Computed values

crystal & space group & method & remark & result \\
\hline
Au$_{3}$P$_{11}$ & Cm & HSE06 with spin–orbit coupling & - & intrinsic S at 600 K 221 uV/K; intrinsic S at 900 K 168 uV/K \\
ordered LaSe$_{1.75}$S$_{0.25}$ & P1 & r2SCAN with spin–orbit coupling & The undoped crystal's own electrons and holes change the coefficient by 10 μV/K or more up to 10¹⁹ per cm³ at 600 K and up to 10¹⁹ at 900 K, and the second set's often at heavier doping and lower temperature too. Those values hang on the gap, and on giving electrons and holes the same relaxation time. r2SCAN usually makes a gap too narrow & intrinsic S at room temperature 282 uV/K; intrinsic S at 600 K 196 uV/K; intrinsic S at 900 K 161 uV/K \\
ordered Hg$_{0.5}$Cd$_{0.5}$Te & Cm & r2SCAN with spin–orbit coupling & The undoped crystal's own electrons and holes change the coefficient by 10 μV/K or more up to 10¹⁸ per cm³ at 300 K, up to 10¹⁹ at 600 K and up to 10¹⁹ at 900 K, and the second set's often at heavier doping and lower temperature too. Those values, of which some even have their sign reversed, hang on the gap, and on giving electrons and holes the same relaxation time. r2SCAN usually makes a gap too narrow. HSE06 gives these bands a gap of 0.46 eV & intrinsic S at room temperature -142 uV/K; intrinsic S at 600 K -97 uV/K; intrinsic S at 900 K -82 uV/K \\
marcasite-type cobalt diantimonide & - & HSE06 with spin–orbit coupling & - & intrinsic S at room temperature 0 uV/K; intrinsic S at 600 K 0 uV/K; intrinsic S at 900 K -1 uV/K \\
rock-salt LuBi & Fm-3m & HSE06 with spin–orbit coupling & - & intrinsic S at room temperature -7 uV/K; intrinsic S at 600 K -14 uV/K; intrinsic S at 900 K -19 uV/K \\
MoSi2-type Al$_{2}$Os & - & r2SCAN with spin–orbit coupling & The undoped crystal's own electrons and holes change the coefficient by 10 μV/K or more up to 10¹⁸ per cm³ at 600 K and up to 10¹⁹ at 900 K, and the second set's often at heavier doping and lower temperature too. Those values hang on the gap, and on giving electrons and holes the same relaxation time. HSE06 gives these bands a gap of 1.05 eV & undoped thermopower at room temperature with ∇T along a 260 uV/K; undoped thermopower at 600 K with ∇T along a 148 uV/K; undoped thermopower at 900 K with ∇T along a 119 uV/K; Seebeck coefficient S$_{c}$ of the undoped material at room temperature 591 uV/K; Seebeck coefficient S$_{c}$ of the undoped material at 600 K 309 uV/K; Seebeck coefficient S$_{c}$ of the undoped material at 900 K 211 uV/K \\
TlSe-type In$_{0.5}$Ga$_{0.5}$Se & - & r2SCAN with spin–orbit coupling & The undoped crystal's own electrons and holes change the coefficient by 10 μV/K or more up to 10²⁰ per cm³ at 300 K, up to 10²⁰ at 600 K and up to 10²⁰ at 900 K, and the second set's often at heavier doping and lower temperature too. Those values hang on the overlap, and on giving electrons and holes the same relaxation time. r2SCAN can close a real gap. HSE06 gives these bands a gap of 0.10 eV & undoped thermopower at room temperature with ∇T along a 87 uV/K; undoped thermopower at 600 K with ∇T along a 91 uV/K; undoped thermopower at 900 K with ∇T along a 85 uV/K; Seebeck coefficient S$_{c}$ of the undoped material at room temperature -106 uV/K; Seebeck coefficient S$_{c}$ of the undoped material at 600 K -138 uV/K; Seebeck coefficient S$_{c}$ of the undoped material at 900 K -152 uV/K \\
Al$_{2}$CS & P$\bar{4}$m2 & HSE06 with spin–orbit coupling & - & intrinsic S at 600 K -537 uV/K; intrinsic S at 900 K -344 uV/K \\